First-principles data

HSE06 on r2SCAN geometries run on low-density a-InGaZnO4 model with ρ = 5.24 g·cm⁻³, Zn atom (bonded to 4 O; 2.85 Å from the defect) at an O vacancy holding one H (charge -1; as H on metal; the missing O was bonded to 1 In, 1 Ga and 1 Zn; nearest metals Ga at 1.7 Å, Zn at 1.9 Å, Zn at 2.9 Å, In at 3.2 Å and In at 3.6 Å) (remark: such values missed their lab check; a learned potential made the glass; it may ionize in a larger cell; metals trap two of the electrons, and in HSE06 such forms are almost never as stable as charge +1; the sign means little, as η is near 1) finished: zinc-67 quadrupolar coupling C_Q = -30.6 MHz
r2SCAN with semicore states run on In-Ga-Zn oxide (amorphous, 1:1:2 metal atomic ratio), Zn atom (bonded to 4 O at 1.89 to 2.22 Å), quenched structure 5, no defects (remark: such values missed their lab check; a learned potential made the glass; the sign means little, as η is near 1) finished: zinc-67 quadrupolar coupling C_Q = -29.7 MHz
LAK on r2SCAN geometries run on In-Ga-Zn oxide (amorphous, 1:3:6 metal atomic ratio), Zn atom (neighbours O at 1.87, 1.96 and 1.98 Å; H at 1.77 Å; nearest metal Zn at 2.91 Å; 1.72 Å from the defect) at an O vacancy holding one H (charge +1; as H on metal; the missing O was bonded to 1 Ga and 3 Zn; nearest metals Zn at 1.7 Å, Zn at 1.9 Å, Zn at 2.2 Å, Ga at 2.9 Å and Zn at 2.9 Å) (remark: such values missed their lab check; a learned potential made the glass) finished: zinc-67 quadrupolar coupling C_Q = -18.4 MHz, quadrupolar asymmetry = 0.26
r2SCAN with semicore states run on In-Ga-Zn oxide (amorphous, 4:2:3 metal atomic ratio), Zn atom (bonded to 4 O at 1.90 to 2.05 Å), quenched structure 1, no defects (remark: such values missed their lab check; a learned potential made the glass) finished: zinc-67 quadrupolar coupling C_Q = 23.2 MHz
HSE06 on r2SCAN geometries run on In-Ga-Zn oxide (amorphous, 1:3:2 metal atomic ratio), Zn atom (bonded to 4 O at 1.97 to 2.03 Å), quenched structure 7, no defects (remark: such values missed their lab check; a learned potential made the glass) finished: zinc-67 quadrupolar coupling C_Q = 43.3 MHz
LAK on r2SCAN geometries run on amorphous In-Zn-O with In:Zn = 1:1, Zn atom (bonded to 5 O at 1.97 to 2.26 Å), quenched structure 4, no defects (remark: such values missed their lab check; a learned potential made the glass) finished: zinc-67 quadrupolar coupling C_Q = 29.0 MHz
LAK on r2SCAN geometries run on In-Ga-Zn oxide (amorphous, 3:1:2 metal atomic ratio), Zn atom (bonded to 4 O at 1.96 to 2.02 Å), quenched structure 5, no defects (remark: such values missed their lab check; a learned potential made the glass) finished: zinc-67 quadrupolar coupling C_Q = 32.7 MHz
HSE06 on r2SCAN geometries run on In-Ga-Zn oxide (amorphous, 2:1:1 metal atomic ratio), Zn atom (bonded to 4 O; 3.00 Å from the defect) at an O vacancy (charge 0; the missing O was bonded to 1 Ga and 2 Zn; nearest metals Ga at 1.6 Å, Zn at 1.6 Å, Zn at 2.8 Å, Zn at 3.0 Å and Zn at 3.3 Å) (remark: such values missed their lab check; a learned potential made the glass) finished: zinc-67 quadrupolar coupling C_Q = -20.8 MHz